Simulation summary

PBEsol ΔSCF on HSE06 geometries run on HfO2 film on the GaN(0001) substrate, Hf atom (bonded to 7 O at 1.98 to 2.59 Å; 4.8 Å into the amorphous HfO2 from the interface at the Ga face (0001) of GaN) in a stack (remark: atoms' shifts narrowly missed their lab check; one small model of the interface; the frozen core made Hf's shifts 21% too large in test molecules) finished: core-level Hf 4f binding-energy shift (relative to the mean line inside the amorphous HfO2) = 0.19 eV, initial-state part of the Hf 4f shift (relative to the mean line inside the amorphous HfO2) = 0.22 eV, final-state (screening) part of the Hf 4f shift (relative to the mean line inside the amorphous HfO2) = -0.03 eV
ωB97M(2) with measured sublimation enthalpies and rev-vdW-DF2's formation energy of the solid run on reaction 2 Ir(CH2CHCH2)(CO)3(g) + 9 AlH(CH3)2(g) → Ir2Al9(s) + 12 C2H2(g) + 6 CO(g) + 49/2 H2(g) (remark: the same calculation in ωB97M-V missed its lab check) finished: reaction enthalpy at 298 K = 26.63 eV
binary-encounter-Bethe (BEB) theory on Hartree-Fock orbitals with an ωB97M-V threshold run on gaseous EtCOMe, name: 2-butanone (remark: not checked against measurements) finished: electron-impact ionization rate coefficient (Maxwellian electrons, kT = 2 eV) = 1.6e-16 m³/s, electron-impact ionization rate coefficient (Maxwellian electrons, kT = 3 eV) = 1.4e-15 m³/s, electron-impact ionization rate coefficient (Maxwellian electrons, kT = 5 eV) = 1.1e-14 m³/s, electron-impact ionization rate coefficient (Maxwellian electrons, kT = 10 eV) = 6.5e-14 m³/s
optB88-vdW//rev-vdW-DF2 run on AlH3Cl* → AlH3* + Cl* on Ru(0001) (remark: the same calculation in rev-vdW-DF2 missed its lab check; DFT didn't follow the whole path) finished: activation barrier from the adsorbed reactant = 0.76 eV
r2SCAN+rVV10 run on a-TiSi2O6, one H2 molecule, at one cell's bottleneck, in a ring of 3 Ti, 4 Si and 7 O atoms, centred 2.05 Å from the nearest atom of the undisturbed glass, closest contact H to O 2.15 Å (remark: not checked against measurements; a learned potential made the glass) finished: barrier to permeation (highest point of the easiest path through the glass, relative to the free gas) = 0.35 eV, barrier to diffusion (highest point of the easiest path through the glass, relative to the lowest site) = 0.48 eV, zero-point correction to the barrier to permeation = 0.11 eV
optB88-vdW//rev-vdW-DF2 run on the reaction CH3C* → CH2C* + H* on Sc/Si-terminated ScSi(010) (axes c < a < b) (remark: the same calculation in rev-vdW-DF2 missed its lab check) finished: activation barrier from the adsorbed reactant = 0.85 eV
HSE06 ΔSCF on r2SCAN+rVV10 geometries run on OH-terminated amorphous SiO2 (4.1 OH nm⁻²), N atom (in C7H20NSi, which has no bond to the surface; bonded to H, 2 C and Si; donating an H bond to O) of reacted SiMe3(NEt2) (turned into C7H20NSi (with H from the slab, with no bond to the surface)), coverage 0.69 per nm² (remark: not checked against measurements; one small patch, and a learned potential made the glass; the surface is metastable, as it has a lower form; other products may be lower) finished: core-level N 1s binding-energy shift (relative to N bonded to 2 C and Si in gaseous SiMe3(NEt2)) = 2.58 eV
CCSD(T)//PBE0-D3(BJ) run on the gas-phase reaction GeH4 + H2S → GeH3(SH) + H2 (remark: not checked against measurements; the barrier from the reactants' complex may be much higher) finished: activation enthalpy at 298 K (one step, from separated reactants) = 234.8 kJ/mol